Calculated properties

r2SCAN+U predicts that monoclinic Cr2TiO5 [C2/c] has a mean spins with what they induce (Cr) of 3 μB.
r2SCAN+rVV10 predicts that tetragonal CoRuS2 [P-4m2] has a bulk modulus of 62 GPa.
r2SCAN predicts that BaHfCuAs3 [Cmcm] has a colour CIELAB (L*) of 66, a colour CIELAB (a*) of 3, a colour CIELAB (b*) of -2 and a colour CIELAB (C*) of 4.
r2SCAN+rVV10 predicts that C12H8MnN10 [P-1] has an elastic constant (C44) of 5.2 GPa, an elastic constant (C55) of 6.9 GPa, an elastic constant (C66) of 3.3 GPa, an elastic constant (C14) of -3.5 GPa, an elastic constant (C15) of -2.1 GPa and an elastic constant (C16) of 3.0 GPa.
r2SCAN+rVV10 predicts that monoclinic ordered Hf0.5Ti0.5S2 [P2/m] has a cohesive energy with spin-orbit coupling of 5.55 eV/atom.
r2SCAN gives tetragonal Sr5Pd2Ag [I4/mcm] a states at the Fermi level of 0.70 per eV per atom.
r2SCAN+rVV10 predicts that C8H16Cl2CuHg2N8 [P-1] has an elastic constant (C44) of 5.6 GPa, an elastic constant (C55) of 4.7 GPa, an elastic constant (C66) of 5.7 GPa, an elastic constant (C14) of 0.1 GPa, an elastic constant (C15) of -0.4 GPa and an elastic constant (C16) of 0.5 GPa.
r2SCAN predicts that Ce2Co12P7 [P-6] has a magnetisation of 0.33 T and a spin polarisation at Fermi level of 52 %.
r2SCAN predicts that orthorhombic La2IrCuSn4 [Amm2] has a formation energy of -0.69 eV per atom.
r2SCAN gives tetragonal Cs2NaZrOF5 [I4mm] a nearest neighbours (Zr–O) of 1.86 Å, a nearest neighbours (Zr–F) of 2.08 Å, a nearest neighbours (Na–O) of 2.39 Å and a nearest neighbours (Cs–F) of 3.12 Å.
r2SCAN predicts that orthorhombic Sc2Ni2Sn3 [Cmcm] has an interband ε2 (0.5 eV) of 48, an interband ε2 (0.75 eV) of 32, an interband ε2 (1 eV) of 29, an interband ε2 (1.25 eV) of 34, an interband ε2 (1.5 eV) of 24 and an interband ε2 (2 eV) of 18.
r2SCAN predicts that tetragonal Mn6AlSi [P4/mmm] has a formation energy of -0.19 eV per atom.
r2SCAN+rVV10 gives monoclinic C14H8Br2 [P21] an electrons per atom (filled shells, C 2p) of 3.1, an electrons per atom (filled shells, H 1s) of 0.7, a band centre from the valence band top (filled shells, H 1s) of -6.11 eV, an electrons per atom (filled shells, Br 4p) of 5.1 and a band centre from the valence band top (filled shells, Br 4p) of -2.74 eV.
r2SCAN gives Ti5Ir4Cu [P4/mmm] a volume of 14.8 Å³ per atom.
r2SCAN+rVV10 gives monoclinic Rb3K2AgBr6 [C2/m] a nearest neighbours (Ag–Br) of 2.99 Å, a nearest neighbours (K–Br) of 3.23 Å and a nearest neighbours (Rb–Br) of 3.33 Å.
r2SCAN predicts that FeCoP [P-62m] has a mean Bader basin volume (Fe) of 9.4 Å³, a mean Bader basin volume (Co) of 9.9 Å³ and a mean Bader basin volume (P) of 12.8 Å³.